First-principles data

At the EAM (force field) level, PtAg₃ [Pm-3m] ((111) biaxial strain, ε = +1%) shows a volume of 16 Å³/atom.
At the DFT-PBEsol level, Sr₂MnMgO₂Se₂ [Cm] shows a volume of 21 Å³/atom.
According to PET-OMat-S+D3(BJ) (machine-learned potential), Mg₂ZnTe₃ [Cmc2₁] has a mean lattice thermal conductivity at 300 K of 6.005 W/(m K) and a mean lattice thermal conductivity at 300 K with a single isotope of each element of 6.186 W/(m K).
According to DFT-HSE06, ordered Mg₀.₂Hg₀.₆Zn₀.₂Te [R3m] (+1.2% uniaxial strain parallel to [11-20]) has a calculated smallest direct gap of 0.496 eV.